KMnF3 (potassium manganese fluoride), (100)-oriented slab, t ≈ 9 Å, outermost F atoms replaced with Br by PBEsol+DMFT => max. long-lived d moment (PM state) 4.913 Bohr magnetons, largest unscreened (instantaneous) d-shell local moment 4.921 Bohr magnetons
CrN3Sr2 in #2 by PBEsol+DMFT => max. long-lived d moment (PM state) 0.063 Bohr magnetons, largest unscreened (instantaneous) d-shell local moment 1.722 Bohr magnetons
As3Ir4La2Mn in #115, substitutional Ge on the As site (GeAs) (4-fold site), substituted fraction x = 1/9 by PBEsol+DMFT (remark: not the ground state) => max. long-lived d moment (PM state) 3.489 Bohr magnetons, largest unscreened (instantaneous) d-shell local moment 3.665 Bohr magnetons
Cr2GaSe4 in #227 by PBEsol+DMFT => max. long-lived d moment (PM state) 3.569 Bohr magnetons, largest unscreened (instantaneous) d-shell local moment 3.746 Bohr magnetons
AsCuNb6P in #174 by PBEsol+DMFT => max. long-lived d moment (PM state) 0.131 Bohr magnetons, largest unscreened (instantaneous) d-shell local moment 1.742 Bohr magnetons, quasi-particle mass in units of the bare band mass 1.113
Mn2CoAl in F-43m, Ag substituting for Mn (next to 4 Al and 4 Mn), 25% Ag by PBEsol+DMFT => max. long-lived d moment (PM state) 3.455 Bohr magnetons, largest unscreened (instantaneous) d-shell local moment 3.630 Bohr magnetons
SiTaV(100) in #129, 5.3 Å slab by PBEsol+DMFT => max. long-lived d moment (PM state) 0.574 Bohr magnetons, largest unscreened (instantaneous) d-shell local moment 2.041 Bohr magnetons, quasi-particle mass in units of the bare band mass 1.273
Cr4TaW in #216 by PBEsol+DMFT => max. long-lived d moment (PM state) 0.279 Bohr magnetons, largest unscreened (instantaneous) d-shell local moment 1.962 Bohr magnetons